Computed values

Within rev-vdW-DF2, Mo deposition via MoF5(g) + 5/8 Si2H6(g) → Mo(s) + 5/4 SiF4(g) + 15/8 H2(g) (remark: this method missed its lab check, putting depositions too far uphill) is found to have a reaction energy without zero-point or thermal corrections of -5.89 eV, a reaction free energy ΔG(T = 200 °C, p_i = 1 bar for each gas) of -6.38 eV, a reaction free energy ΔG(T = 300 °C, p_i = 1 bar for each gas) of -6.48 eV and a reaction free energy ΔG(T = 400 °C, p_i = 1 bar for each gas) of -6.57 eV.